Relaxed structures from a DFT study of As on Ge's site next to As on Ge's site in GeO2 (P42/mnm)

They can include metastable forms, forms that only their symmetry keeps from distorting, and reference structures, such as a clean host or a free molecule. Many lattices were held, and may come from another functional. Learned potentials proposed many of the starting structures, and made any amorphous part.

A supercell with the defect (2 As, 46 Ge and 96 O atoms, charge +1, net moment 1 μB), relaxed in HSE06:
144
Lattice="0 8.8233 8.6103 8.8233 0 -8.6103 0 8.8233 -8.6103" pbc="T T T"
O 7.469 7.469 -14.342
O 7.973 5.266 -12.917
Ge 6.619 6.619 -12.908
O 5.266 7.973 -12.917
O 7.967 9.68 -12.893
O 7.47 7.47 -11.473
Ge 4.417 8.826 -11.483
O 5.761 10.178 -11.48
O 7.468 11.886 -11.48
Ge 8.821 13.23 -11.483
O 3.547 9.678 -10.051
O 5.264 12.383 -10.054
O 7.969 14.099 -10.051
O 7.97 5.259 -10.044
Ge 6.616 6.616 -10.045
O 5.259 7.97 -10.044
O 7.968 9.679 -10.039
Ge 6.616 11.031 -10.046
O 7.486 3.032 -8.621
Ge 4.412 4.412 -8.61
O 5.761 5.76 -8.614
O 3.033 7.486 -8.621
O 7.47 7.47 -8.612
As 0 8.823 -8.553
Ge 4.41 8.828 -8.612
O 1.373 10.196 -8.601
O 5.76 10.179 -8.611
O 3.069 11.892 -8.607
O 7.467 11.887 -8.611
Ge 8.818 13.237 -8.612
O 5.754 14.577 -8.607
O 7.451 16.274 -8.601
Ge 6.6 2.223 -7.175
O 5.264 3.559 -7.179
O 3.559 5.264 -7.179
O 7.966 5.261 -7.179
Ge 2.223 6.6 -7.175
Ge 6.617 6.616 -7.185
O 5.261 7.966 -7.179
O 3.561 9.68 -7.172
O 7.968 9.679 -7.18
Ge 2.222 11.045 -7.157
Ge 6.615 11.032 -7.177
O 5.267 12.38 -7.171
O 7.966 14.086 -7.172
Ge 6.601 15.424 -7.157
O 7.964 0.859 -7.124
O 0.859 7.964 -7.124
O 5.76 1.357 -5.739
O 3.06 3.06 -5.748
O 7.466 3.064 -5.739
Ge 4.412 4.412 -5.737
Ge 8.82 4.413 -5.74
O 1.358 5.759 -5.739
O 5.764 5.763 -5.748
O 3.064 7.466 -5.739
O 7.476 7.476 -5.746
Ge 0 8.823 -5.686
Ge 4.413 8.82 -5.74
O 1.354 10.177 -5.731
O 5.777 10.168 -5.735
O 3.064 11.887 -5.731
O 7.478 11.87 -5.735
Ge 4.412 13.235 -5.747
O 5.76 14.583 -5.73
Ge 6.615 2.208 -4.303
O 5.263 3.56 -4.303
O 3.561 5.263 -4.303
O 7.969 5.274 -4.305
Ge 2.209 6.615 -4.303
Ge 6.617 6.617 -4.323
O 0.857 7.967 -4.283
O 5.275 7.969 -4.305
O 3.558 9.673 -4.307
O 7.984 9.663 -4.287
Ge 2.204 11.027 -4.298
Ge 6.59 11.057 -4.306
O 0.85 12.381 -4.307
O 5.26 12.386 -4.309
O 3.563 14.083 -4.309
Ge 2.234 15.413 -4.306
O 3.044 3.044 -2.877
Ge 0.003 4.417 -2.873
Ge 4.412 4.411 -2.872
O 1.355 5.76 -2.869
O 5.78 5.78 -2.877
O 3.063 7.468 -2.869
O 7.5 7.5 -2.88
Ge 0 8.823 -2.851
Ge 4.407 8.821 -2.873
O 1.353 10.177 -2.863
O 5.751 10.185 -2.881
O 3.062 11.885 -2.869
O 7.461 11.895 -2.881
Ge 4.412 13.235 -2.873
O 1.362 14.574 -2.881
O 5.761 14.585 -2.869
O 3.072 16.284 -2.881
O 7.968 9.678 -1.545
Ge 6.592 11.055 -1.453
Ge 2.232 15.415 -1.453
O 0.856 16.791 -1.545
Ge 2.22 2.22 -1.431
O 0.854 3.547 -1.441
O 3.56 5.263 -1.444
Ge 2.208 6.616 -1.435
Ge 6.603 6.603 -1.431
O 0.856 7.967 -1.429
O 5.276 7.969 -1.441
O 3.564 9.677 -1.434
Ge 2.207 11.03 -1.435
O 0.854 12.388 -1.433
O 5.262 12.385 -1.435
O 3.561 14.085 -1.435
Ge 0.005 4.41 -0.001
Ge 4.412 4.412 -0.002
O 1.356 5.759 -0.001
O 3.064 7.467 -0.001
Ge 0 8.823 -0.004
Ge 4.413 8.818 -0.001
O 1.353 10.176 -0.001
O 5.791 10.16 -0.01
O 3.063 11.886 -0.004
O 1.337 14.614 -0.01
O 0.857 3.56 1.439
O 3.557 5.267 1.439
Ge 2.209 6.614 1.433
O 0.856 7.968 1.431
O 5.263 7.966 1.439
O 3.563 9.681 1.431
Ge 2.207 11.03 1.426
O 0.857 12.386 1.431
Ge 0 8.823 2.841
O 1.345 5.776 2.875
O 3.047 7.478 2.875
Ge 4.411 8.826 2.87
O 1.347 10.17 2.864
Ge 0.003 13.234 2.87
O 0.839 7.984 4.323
O 3.549 9.677 4.305
Ge 2.207 11.03 4.287
O 0.854 12.372 4.305
As 0 8.823 5.714
O 1.323 10.146 5.73
